- Zr-site V in amorphous Ru50Zr50, mean of the per-site values: r²SCAN (remark: not checked against measurements; a learned potential made the glass; only 1 site gave a value; sites were chosen for an easy hop of the host's atom) attractive interaction energy with a neighbouring Zr vacancy (negative if repulsive) -0.25 eV, energy barrier for hopping into an adjacent Zr vacancy 0.46 eV
- Sn_Zr substitutional defect in amorphous Ni50Zr50, mean of the per-site values: PBEsol on r²SCAN geometries (remark: not checked against measurements; a learned potential made the glass; only 2 sites gave a value; sites were chosen for an easy hop of the host's atom) attractive interaction energy with a neighbouring Zr vacancy (negative if repulsive) 0.01 eV, energy barrier for hopping into an adjacent Zr vacancy 0.27 eV